Calculated properties

Task: estimate the SCAN+rVV10 result for ZrV3S5Te3 [P3m1, no. 156].
Answer: magnetic moment 0.3 μB/atom

Task: estimate the r2SCAN result for rock-salt ZnS ((001) in-plane biaxial strain of -0.8%).
Answer: median energy of the optical transitions 5.302 eV, energy relative to the unstrained cell 1.128 meV/atom and mean in-plane stress, positive in tension -1.354 GPa

Task: estimate the PBEsol result for Cs2AuBi [Cmcm, no. 63] ((001) in-plane biaxial strain of +1.5%).
Answer: energy relative to the unstrained cell 1.431 meV/atom and mean in-plane stress, positive in tension 0.365 GPa

Task: estimate the PBEsol result for Ba2ZnPBi [Cmc2_1, no. 36].
Answer: formation energy -0.8 eV/atom

Task: estimate the r2SCAN+SOC result for cubic perovskite SrTaO3 ((110) in-plane biaxial strain of +1.5%).
Answer: density of states within about 0.2 eV of the Fermi level 0.233 states/eV per atom, energy relative to the unstrained cell 5.405 meV/atom and mean in-plane stress, positive in tension 4.394 GPa

Task: estimate the HSE06 result for Mg6MnAs2 [P-62c, no. 190] (remark: not the ground state).
Answer: magnetic moment 0.4 μB/atom

Q: What does PET-OMat-S (machine-learned potential) give for MoCoSi [Pnma, no. 62]?
A: The bulk modulus is 232 GPa.

Q: What does HLE17 give for SnMn2F6 [P-31m, no. 162]?
A: The magnetic moment is 1.1 μB/atom.

Task: estimate the r2SCAN result for Cd2AlNS2 [Cmc21] (on the lattice of Zn2AlNS2).
Answer: hole mass (harmonic mean over directions) 0.630 m_e

Q: What does PBEsol give for RbAlS2 [Immm, no. 71]?
A: The lowest optical phonon at the zone centre (negative if imaginary) is -40.82 cm⁻¹, the onset of strong absorption (10 per μm) is 4.335 eV, the reflectance at 589 nm is 13.09 %, the refractive index at 589 nm is 2.134, the extinction coefficient at 589 nm is 0.000 and the refractive index at 193 nm is 2.479.

Q: What does r2SCAN+rVV10 give for Pb5Se2I6 [C2/m]?
A: The density is 6.738 g/cm³, the mean distance to the nearest neighbour is 3.064 Å, the lattice constant a is 14.46 Å, the lattice constant b is 4.471 Å, the lattice constant c is 15.07 Å and the β of the conventional cell is 98.51 °.

Task: estimate the SevenNet-0 (machine-learned potential) result for Al3Ga2P2As3 [Cm].
Answer: lowest optical phonon at the zone centre (negative if imaginary) 80.45 cm⁻¹

Task: estimate the MACE-MPA-0 (machine-learned potential) result for SnGe11Si2 [R3m, no. 160] (6 GPa).
Answer: volume 22 Å³/atom

Q: What does PBEsol give for W4AuGeC2 [P-6m2, no. 187]?
A: The lowest optical phonon at the zone centre (negative if imaginary) is 55.75 cm⁻¹.

Task: estimate the PBEsol result for Hf4FeZn [P4/mmm, no. 123].
Answer: density 12.88 g/cm³, mean distance to the nearest neighbour 2.792 Å, lattice constant a 3.142 Å, lattice constant c 10.91 Å and mean distance from the Hf site to its first shell of neighbours 2.997 Å

Q: What does TPSS give for Ti4PtAl5 [P4/mmm] (remark: doubtful: it includes the strain energy of another functional's geometry)?
A: The formation energy is -0.5 eV/atom.